DFT results

[DFT-PBEsol] hexagonal CrNiP (space group No. 189), neutral V_P (3-fold site), pure-element reservoirs, 27-atom supercell: E_f = 3.86 eV
[HSE03] Sc3AsS2 (space group C2/m): atomic volume = 18.5 A^3/atom
[hybrid DFT (HSE06)] rock salt InP (space group No. 225), Au_In, site fraction 1/27 (remark: doubtful: it includes the strain energy of another functional's geometry): substitutional energy = 0.79 eV
[r²SCAN+rVV10] Rb2PdF3Br (space group Amm2), (110) surface, 5.4 Å film (remark: doubtful: the cells may differ in a second way, such as a distortion that only some of them made, so their differences needn't come from the stated change): ionization energy = 4.98 eV
[DFT (r2SCAN)] rhombohedral Al2Mo3W3 (space group No. 155), Ga_Al, site fraction 1/8: near-Fermi-level density of states (DOS, window half-width ≈ 0.4 eV) = 0.384 states/eV per atom
[DFT-PBEsol] trigonal AgAuBiInSn (space group No. 156): near-Fermi-level density of states (DOS, window half-width ≈ 0.4 eV) = 0.420 states/eV per atom
[hybrid DFT (HSE06)] orthorhombic F2IO2Rb (100) (space group No. 29), film thickness 8.4 Å: calculated minimum direct band gap = 5.706 eV
[CAM-B3LYP] SrBi2O6 (space group P-31m), Ge substituting for Bi, 1 in 6 (remark: doubtful: the run may have ended in a false, metastable or unconverged electronic or spin state): calculated width of the largest electronic gap close to EF = 3.131 eV, calculated energy of the lowest unoccupied state relative to the highest occupied state = 0.000 eV; vs lab value: undoped SrBi2O6 (P-31m): optical gap = 2.0 eV (diffuse reflectance)
[DFT (r2SCAN)] tetragonal AlMo2W (space group No. 131), Ta_W, site fraction 1/8: near-Fermi-level density of states (DOS, window half-width ≈ 0.4 eV) = 0.394 states/eV per atom
[PET-OMat-S (machine-learned potential)] Ba2LaTaO6 (space group R-3), Pb substituting for Ta, 1 in 4: substitutional energy = 8.42 eV
[mBEEF] tetragonal CaRhSi (100) (space group No. 129), film thickness 4.1 Å: calculated energy band gap = 0.00 eV
[r²SCAN+rVV10] trigonal MoSeTe3Ti (space group No. 156): near-Fermi-level density of states (DOS, window half-width ≈ 0.4 eV) = 0.338 states/eV per atom